Calculated properties

1. monoclinic TlNbOBr$_4$ (C2), pressurized to 3 GPa: hybrid DFT (HSE06) theoretical smallest direct gap 1.848 eV
2. tetragonal Mg$_2$ZnO$_3$ (I4/mmm), pressurized to 4 GPa: HSE03 theoretical smallest direct gap 5.124 eV
3. triclinic GaPSSe$_3$ (P1), fixed AlPSSe$_3$ cell: r2SCANh theoretical smallest direct gap 2.930 eV
4. monoclinic cesium bisulfide (P2$_1$/m), (010) biaxial strain, ε = +0.5%: hybrid DFT (HSE06) theoretical smallest direct gap 4.242 eV
5. monoclinic Sr$_4$HfPbO$_8$ (P2/m), [001]–[010] shear strain: +4.5%: hybrid DFT (HSE06) theoretical smallest direct gap 3.493 eV, energy relative to the unstrained cell 6.297 meV/atom, shear stress 2.953 GPa
6. Na2Li2ZrO4 (C2/m): hybrid DFT (HSE06) theoretical smallest direct gap 5.095 eV
7. monoclinic Cs$_2$BaCaZnSe$_4$ (Cm), (010) biaxial strain, ε = +3%: DD-r2SCANH theoretical smallest direct gap 3.424 eV
8. rhombohedral Cd$_4$SSe$_2$Te (R3m): DFT (r2SCAN) theoretical smallest direct gap 0.420 eV
9. orthorhombic Cs$_2$P$_2$SO$_5$ (Imm2), (001) biaxial strain, ε = -1%: HISS theoretical smallest direct gap 6.284 eV
10. GaAl2P2Sb (I-4m2), -3.6% uniaxial strain along [001], other dimensions held: hybrid DFT (HSE06) theoretical smallest direct gap 1.651 eV
11. tetragonal Ba$_2$HfSe$_4$ (I4/mmm), (001) biaxial strain, ε = +0.5%: PBEsol+D3(BJ) theoretical smallest direct gap 0.425 eV
12. rhombohedral InAl$_4$AsSb$_4$ (R3m), +1.5% axial strain in the [11$\bar{2}$0] direction: DFT (r2SCAN) theoretical smallest direct gap 0.228 eV